crystal  space group  case  functional  remark  result
HfZrO<sub>4</sub> (HZO)  Pc, monoclinic  complex formed by an Al atom occupying a Hf lattice site and a H interstitial (Al<sub>Hf</sub>–H<sub>i</sub>), polar orthorhombic phase, Hf and Zr in alternate (001) planes, charge +1, spin 1/2, about C1 symmetry, nucleus: O with 1 Hf at 2.13 Å, 1 Al at 2.14 Å and 1 Zr at 2.28 Å, with the most spin  DD-PBE0 on HSE06 geometries  a lower, rearranged state exists  isotropic hyperfine parameter a for ¹⁷O -43.9 MHz; ¹⁷O dipolar hyperfine coupling T (A∥ = a<sub>iso</sub> + 2T) -120 MHz; quadrupolar coupling constant χ of oxygen-17 -13.2 MHz; ∫(ρ↑ − ρ↓) dV over the atom's Voronoi cell 0.790 electrons
monoclinic zirconia  P2<sub>1</sub>/c, monoclinic  Y atom occupying a Zr lattice site (Y<sub>Zr</sub>), charge 0, spin 1/2, about C1 symmetry, nucleus: O with 2 Zr at 2.00 to 2.12 Å and 1 Y at 2.17 Å, 2.89 Å from the atom with the most spin  HSE06  a lower, rearranged state exists  isotropic hyperfine parameter a for ¹⁷O -5.75 MHz; ¹⁷O dipolar hyperfine coupling T (A∥ = a<sub>iso</sub> + 2T) -5.27 MHz; quadrupolar coupling constant χ of oxygen-17 -0.93 MHz; η<sub>EFG</sub> 0.33; ∫(ρ↑ − ρ↓) dV over the atom's Voronoi cell 0.029 electrons; PAW-sphere s spin population of the atom 0.001 electrons
orthorhombic HfO<sub>2</sub> (hafnium oxide)  Pca2<sub>1</sub>, orthorhombic  complex formed by a F atom occupying an O lattice site and a Ti atom occupying a Hf lattice site (F<sub>O</sub>–Ti<sub>Hf</sub>), charge +2, spin 1/2, on the O site with 3 Hf at a mean 2.10 Å, about C1 symmetry, nucleus: O with 1 Ti at 1.88 Å and 2 Hf at 2.26 to 2.51 Å, 2.23 Å from the atom with the most spin  DD-PBE0 on HSE06 geometries  the electron may be partly the host's own  isotropic hyperfine parameter a for ¹⁷O -47.2 MHz; ¹⁷O dipolar hyperfine coupling T (A∥ = a<sub>iso</sub> + 2T) -61.9 MHz; quadrupolar coupling constant χ of oxygen-17 -5.47 MHz; ∫(ρ↑ − ρ↓) dV over the atom's Voronoi cell 0.389 electrons
theta-alumina  -  complex formed by a N atom occupying an O lattice site and a vacancy on the Al sublattice (N<sub>O</sub>–V<sub>Al</sub>), charge -2, spin 1, on the Al site with 4 O at a mean 1.77 Å and the O site with 3 Al at a mean 1.83 Å, about Cs symmetry, nucleus: O with 3 Al at 1.76 to 1.85 Å, 2.7 Å from the atom with the most spin, mean of 2 alike  PBEsol on HSE06 geometries  -  isotropic hyperfine parameter a for ¹⁷O -4.81 MHz; ¹⁷O dipolar hyperfine coupling T (A∥ = a<sub>iso</sub> + 2T) -2.63 MHz; quadrupolar coupling constant χ of oxygen-17 3.77 MHz; ∫(ρ↑ − ρ↓) dV over the atom's Voronoi cell 0.029 electrons
anatase titanium dioxide  I4<sub>1</sub>/amd, tetragonal  Ni atom occupying a Ti lattice site (Ni<sub>Ti</sub>), charge -2, spin 1, about D2d symmetry, nucleus: O with 2 Ti at 1.83 to 1.91 Å and 1 Ni at 2.01 Å, 2.01 Å from the atom with the most spin, mean of 4 alike  HSE06  -  isotropic hyperfine parameter a for ¹⁷O -22.9 MHz; ¹⁷O dipolar hyperfine coupling T (A∥ = a<sub>iso</sub> + 2T) -2.94 MHz; quadrupolar coupling constant χ of oxygen-17 -1.19 MHz; η<sub>EFG</sub> 0.15; ∫(ρ↑ − ρ↓) dV over the atom's Voronoi cell 0.027 electrons; PAW-sphere s spin population of the atom 0.005 electrons
cubic Y2O3  Ia-3  Ti on Y's site, charge +2, spin 1/2, on the Y site with 6 O at a mean 2.28 Å, about C1 symmetry, nucleus: O with 1 Ti at 1.90 Å and 3 Y at 2.40 to 2.54 Å, 2.83 Å from the atom with the most spin  HSE06  -  isotropic hyperfine parameter a for ¹⁷O -7.77 MHz; ¹⁷O dipolar hyperfine coupling T (A∥ = a<sub>iso</sub> + 2T) -8.59 MHz; quadrupolar coupling constant χ of oxygen-17 -1.60 MHz; η<sub>EFG</sub> 0.71; ∫(ρ↑ − ρ↓) dV over the atom's Voronoi cell 0.049 electrons; PAW-sphere s spin population of the atom 0.001 electrons
β-Ga2O3  C2/m  Cl on O's site next to Fe on Ga's site, charge +1, spin 5/2, on the O site with 3 Ga at a mean 1.91 Å and the Ga site with 6 O at a mean 2.00 Å, about C1 symmetry, nucleus: O with 3 Ga at 1.88 to 2.09 Å and 1 Fe at 2.06 Å, 2.06 Å from the atom with the most spin  HSE06  -  isotropic hyperfine parameter a for ¹⁷O -10.3 MHz; ¹⁷O dipolar hyperfine coupling T (A∥ = a<sub>iso</sub> + 2T) -3.05 MHz; quadrupolar coupling constant χ of oxygen-17 -2.72 MHz; η<sub>EFG</sub> 0.40; ∫(ρ↑ − ρ↓) dV over the atom's Voronoi cell 0.091 electrons; PAW-sphere s spin population of the atom 0.006 electrons
rutile GeO2  P42/mnm  Os on Ge's site, charge +1, spin 3/2, about D2h symmetry, nucleus: O with 3 Ge at 1.88 to 1.90 Å, 3.92 Å from the atom with the most spin, mean of 8 alike  DD-PBE0 on HSE06 geometries  the ground state is unsure  isotropic hyperfine parameter a for ¹⁷O -0.68 MHz; ¹⁷O dipolar hyperfine coupling T (A∥ = a<sub>iso</sub> + 2T) -0.34 MHz; quadrupolar coupling constant χ of oxygen-17 7.99 MHz; ∫(ρ↑ − ρ↓) dV over the atom's Voronoi cell 0.004 electrons
zircon-type hafnium silicate  -  complex formed by a La atom occupying a Hf lattice site and a H interstitial (La<sub>Hf</sub>–H<sub>i</sub>), charge +1, spin 1/2, about C1 symmetry, nucleus: O with 1 Si at 1.60 Å, 1 Hf at 2.12 Å and 1 La at 2.40 Å, 2.41 Å from the atom with the most spin  r2SCAN on HSE06 geometries  the defect's images may have set the spin's place; in a test radical the isotropic part was over 25% off the all-electron value  isotropic hyperfine parameter a for ¹⁷O -10.3 MHz; ¹⁷O dipolar hyperfine coupling T (A∥ = a<sub>iso</sub> + 2T) -17.2 MHz
ZnO (zinc oxide)  -  complex formed by an Ag atom occupying a Zn lattice site and a Si atom occupying a Zn lattice site (Ag<sub>Zn</sub>–Si<sub>Zn</sub>), charge +2, spin 1/2, about C1 symmetry, nucleus: O with 3 Zn at 1.95 to 1.98 Å and 1 Ag at 2.06 Å, 2.06 Å from the atom with the most spin  HSE06  -  isotropic hyperfine parameter a for ¹⁷O -21.1 MHz; ¹⁷O dipolar hyperfine coupling T (A∥ = a<sub>iso</sub> + 2T) -25.7 MHz; quadrupolar coupling constant χ of oxygen-17 -2.47 MHz; η<sub>EFG</sub> 0.25; ∫(ρ↑ − ρ↓) dV over the atom's Voronoi cell 0.152 electrons; PAW-sphere s spin population of the atom 0.004 electrons
zircon-type ZrSiO<sub>4</sub>  -  complex formed by an Al atom occupying a Si lattice site and a vacancy on the O sublattice (Al<sub>Si</sub>–V<sub>O</sub>), charge 0, spin 1/2, about Cs symmetry, nucleus: O with 1 Si at 1.63 Å and 2 Zr at 2.07 to 2.28 Å, 5.51 Å from the atom with the most spin  PBEsol on HSE06 geometries  -  isotropic hyperfine parameter a for ¹⁷O -12.5 MHz; ¹⁷O dipolar hyperfine coupling T (A∥ = a<sub>iso</sub> + 2T) -0.96 MHz; quadrupolar coupling constant χ of oxygen-17 -2.71 MHz; ∫(ρ↑ − ρ↓) dV over the atom's Voronoi cell 0.007 electrons
α-quartz silica  -  complex formed by an As atom occupying a Si lattice site and a Hf atom occupying a Si lattice site (As<sub>Si</sub>–Hf<sub>Si</sub>), charge 0, spin 1/2, about C1 symmetry, nucleus: O with 1 Si at 1.63 Å, 1 As at 1.86 Å and 1 Hf at 2.84 Å, 1.86 Å from the atom with the most spin  PBEsol on HSE06 geometries  this charge is never the stable one  isotropic hyperfine parameter a for ¹⁷O -108 MHz; ¹⁷O dipolar hyperfine coupling T (A∥ = a<sub>iso</sub> + 2T) -36.7 MHz; quadrupolar coupling constant χ of oxygen-17 -5.33 MHz; ∫(ρ↑ − ρ↓) dV over the atom's Voronoi cell 0.223 electrons